Crystal & Symmetry & Case & Method & Result \\
\hline
Mn$_2$FePt$_2$Ni$_7$ & Cmmm & neutral Ni-on-Mn antisite, 24-site supercell & SOGGA11 & density of states within about 0.4 eV of the Fermi energy 1.196 states/eV per atom; spin polarisation near the Fermi level -18.85 %; net magnetic moment of the simulation cell (spin only) 25.87 Bohr magnetons; maximum local spin moment 3.284 Bohr magnetons \\
AlB$_2$N$_2$P & P3m1 & Si replacing N (site 2 of 4), doped with 6.25% silicon & DFT-HSE06 & density of states within about 0.4 eV of the Fermi energy 0.072 states/eV per atom \\
TiV$_5$Sb$_2$ & P$\bar{4}$m2 & In replacing Sb, 1 of 8 replaced & DFT-r2SCAN & density of states within about 0.4 eV of the Fermi energy 1.086 states/eV per atom \\
TaMoS$_2$Se$_2$ & - & two-dimensional structure & DFT-PBEsol & density of states within about 0.4 eV of the Fermi energy 0.521 states/eV per atom \\